Calculations on a (110)-oriented surface of Hf₅Pd₃ (#123) (thickness t = 4.6 Å) with MVS yield a density of electronic states g(E) within roughly 0.2 eV on either side of the Fermi level of 0.895 states/eV per atom.
With BEEF-vdW, we obtain for a (100)-oriented surface of AlIn₅ (#65) (thickness t = 10.1 Å) (remark: doubtful) a density of electronic states g(E) within roughly 0.2 eV on either side of the Fermi level of 0.390 states/eV per atom.